Calculated properties

SevenNet-0 (machine-learned potential) predicts that LiCa$_4$P$_3$N$_6$ [Im$\bar{3}$m, No. 229] (same cell size and shape as LiCa$_4$B$_3$N$_6$) (remark: without LO-TO splitting) has a highest Γ-point phonon frequency of 1163 cm⁻¹.
PET-OMAD-S (machine-learned potential) predicts that Li2BeSnSe4 [I-4] has a bulk modulus B of 37 GPa.
rVV10 gives Mo₂TiWS₈ [P6̄m2, hexagonal] a bulk modulus B of 56 GPa.
r²SCAN predicts that Sr$_2$HfZrO$_6$ [Cm, No. 8] has a ΔE$_f$ of -3.51 eV/atom.
HSE06 gives ScHfSn [P4/nmm, No. 129] a ΔE$_f$ of -0.57 eV/atom.
rVV10 predicts that Ir$_3$Mg [Cmmm, No. 65] has a DOS near E$_F$ (about ±0.2 eV) of 0.857 states/eV per atom and an average Fermi velocity of 4.601 10⁵ m/s.
r²SCAN gives Mg$_4$Se$_3$Te [Cm, No. 8] (ε = +1% along [010], all other strain components zero) a lowest zone-center optical phonon frequency (negative if imaginary) of 52.17 cm⁻¹, a one-third of the trace of the high-frequency dielectric tensor of 4.457 and an orientationally averaged refractive index in the long-wavelength limit of 2.111.
PET-OMat-S (machine-learned potential) predicts that Ba$_2$IrNiO$_6$ [Fm$\bar{3}$m, No. 225] (+1% (001) biaxial strain) has a volume of 13.7 Å³/atom.
r²SCAN predicts that Ba$_2$Rh$_2$Zn [R$\bar{3}$m, No. 166] (-2.4% (0001) biaxial strain) has a lowest zone-center optical phonon frequency (negative if imaginary) of 20.28 cm⁻¹.
optB88-vdW gives TiTaC$_2$ [P4mm, No. 99] (remark: doubtful: it includes the strain energy of another functional's geometry) a ΔE$_f$ of -0.95 eV/atom.
M06-SX predicts that SiGe [Fmmm, No. 69] (under 1 GPa) has a theoretical E$_g$ of 0.30 eV. In the lab, Si0.5Ge0.5 (alloy, amorphous) shows an optical gap of 1.43 eV (film, hydrogenated a-Si,Ge:H, about 50 at.% Ge, magnetron sputtered, Tauc plot).
PBEsol predicts that CdZnGe [Cmcm, No. 63] (remark: doubtful: the cell's symmetry or starting geometry may have kept it from a lower structure; without LO-TO splitting) has a highest Γ-point phonon frequency of 230 cm⁻¹.
optB88-vdW predicts that Bi2S2Se [Immm] (remark: doubtful) has a m$_e$* of 0.15 m_e.
LDA predicts that KHg$_2$AlS$_4$ [I222, No. 23] (under 1 GPa) has a volume of 23.0 Å³/atom.
r²SCAN predicts that Sc$_3$GaO [Pm$\bar{3}$m, No. 221] (remark: without LO-TO splitting) has a highest Γ-point phonon frequency of 519 cm⁻¹.
BEEF-vdW gives InFBrI [R3m, No. 160] a lowest zone-center optical phonon frequency (negative if imaginary) of 33.03 cm⁻¹.
r²SCAN predicts that InGaN2 [P-4m2] (at 20 GPa) has a volume of 12.2 Å³/atom.
rVV10 gives Ca$_2$AsPS$_6$ [R3, No. 146] (+1% equibiaxial strain in (0001), other strain components zero) a lowest zone-center optical phonon frequency (negative if imaginary) of 41.18 cm⁻¹.
r²SCAN gives In$_3$Al$_2$As$_5$ [R3m, No. 160] (uniaxial [0001] strain of +1.5%) an avg. transverse strain ε$_T$ of -0.319 %.
r²SCAN predicts that ReRh2 [Cmcm] (-1% biaxial strain in the (010) plane) has a volume of 13.7 Å³/atom.
HSE06 gives LiIrSe2 [R-3m] (-3% biaxial strain in the (11-20) plane) a theoretical E$_g$ of 1.45 eV.
MS-B86bl gives TiCu$_7$ [Fm$\bar{3}$m, No. 225] a DOS near E$_F$ (about ±0.2 eV) of 0.674 states/eV per atom, a spin polarization near the Fermi level of 56.75 % and a max. atomic spin moment m$_s$ of 0.665 μ_B.
HSE06 gives MoIrSi [Imma] (on the lattice of MoIrAl) a theoretical E$_g$ of 0.00 eV.
GFN1-xTB (tight binding) gives InAl$_2$As$_3$ [Imm2, No. 44] (under 4 GPa) a volume of 21.4 Å³/atom.
vdW-DF-cx predicts that W$_3$S$_8$O [Cmmm, No. 65] has a DOS near E$_F$ (about ±0.4 eV) of 0.541 states/eV per atom.
optPBE-vdW gives MgIr4Zn2Ga [P4/mmm] a ΔE$_f$ of -0.29 eV/atom.
r²SCAN gives Hg3Mg3S5Te [P3m1] a ΔE$_f$ of -0.90 eV/atom.
PBEsol gives W$_2$Ru$_2$CN [Pm, No. 6] a lowest zone-center optical phonon frequency (negative if imaginary) of 112.4 cm⁻¹, an electron-phonon coupling strength λ of 0.449 and an electronic mean free path at T = 300 K of 3.710 nm.
r²SCAN predicts that rock-salt CaSe [Fm-3m] has an orientation-averaged phonon thermal conductivity at 300 K of 16.79 W/m·K and a directionally averaged lattice thermal conductivity at 300 K without isotope scattering of 18.61 W/m·K.
DD-PBE0 gives BaScAgSe$_3$ [Cmcm, No. 63] a theoretical E$_g$ of 1.67 eV.
HSE06 gives HfS [I4$_1$md, No. 109] a lowest zone-center optical phonon frequency (negative if imaginary) of 128.1 cm⁻¹.
M08-HX gives MgCd$_2$O$_3$ [P$\bar{3}$m1, No. 164] (+1.5% equibiaxial strain in (0001), other strain components zero) a theoretical lowest direct bandgap of 5.213 eV.